First-principles data

With GGA-PBEsol, we obtain for the (0001) surface of beta-Ge3N4 (space group P63/m) (4.6 Å film) a surface formation energy of 2.23 J/m2. With SevenNet-l3i5 (machine-learned potential), we obtain for the (10-10) surface of wurtzite InAs (space group P63mc) (3.7 Å film) a surface formation energy of 0.37 J/m2. Measurements on InAs (F-43m) find a surface energy of 0.43 J/m² (single crystal, (110) face, indentation). With GGA-PBE, we obtain for tetragonal germanium dioxide(101) surface (film 4.8 angstroms in thickness) (remark: doubtful: it includes the strain energy of another functional's geometry) a surface formation energy of 1.27 J/m2. With optB88-vdW, we obtain for the (111) surface of cubic cesium hafnium chloride (Cs<sub>2</sub>HfCl<sub>6</sub>) (space group Fm-3m, no. 225) (film 11.9 angstroms in thickness) (remark: doubtful: it includes the strain energy of another functional's geometry) a surface formation energy of 0.19 J/m2.